{"formula": "LiVO3", "sg": "R3c", "xc": "r2SCAN", "E_f [eV per atom]": -2.52}
{"formula": "SnP", "sg": "I4/mmm", "xc": "r2SCAN", "E_f [eV per atom]": 0.16}
{"formula": "AuScS2", "sg": "R-3m", "xc": "r2SCAN+rVV10", "E_f [eV per atom]": -1.37}
{"formula": "CaBi2O4", "sg": "C2/m", "xc": "r2SCAN", "E_f [eV per atom]": -1.84}
{"formula": "BaSr7Ac8Ga8Ti8O48", "sg": "F-43m", "xc": "PBE0", "E_f [eV per atom]": -3.06}
{"formula": "V3(O2)F13", "sg": "P-1", "xc": "r2SCAN+U+rVV10", "E_f [eV per atom]": -2.53}
{"formula": "AgO", "sg": "P4_2/mmc", "experiment": "Ag2O2 (P21/c): formation enthalpy = -5.8 kcal/mol (298 K)", "xc": "HSE06", "E_f [eV per atom]": 0.19}
{"formula": "Sn5Te7", "sg": "C2/m", "xc": "r2SCAN+rVV10", "E_f [eV per atom]": -0.20}
{"formula": "(NH4)3RbGe4Br12", "sg": "P1", "xc": "r2SCAN+rVV10", "E_f [eV per atom]": -0.69}
{"formula": "LiNiPO4", "sg": "Imma", "xc": "r2SCAN+U", "E_f [eV per atom]": -2.21}
{"formula": "BaPdCu", "sg": "P-6m2", "xc": "r2SCAN+rVV10", "E_f [eV per atom]": -0.30}
{"formula": "AuBSe2", "sg": "I-42d", "xc": "r2SCAN+rVV10", "E_f [eV per atom]": 0.04}
{"formula": "NaCuSi6As6", "sg": "P2/m", "xc": "r2SCAN", "E_f [eV per atom]": -0.13}
{"formula": "MgPdCu3Bi", "sg": "R3m", "xc": "r2SCAN", "E_f [eV per atom]": -0.12}
{"formula": "Li6Pd2H7", "sg": "Fm-3m", "xc": "PBEsol", "E_f [eV per atom]": -0.41}
{"formula": "InSbO4", "sg": "I4_1md", "xc": "r2SCAN", "E_f [eV per atom]": -1.68}
{"formula": "ordered Ta1.5Nb1.5Sn", "sg": "Pmm2", "xc": "r2SCAN", "E_f [eV per atom]": -0.16}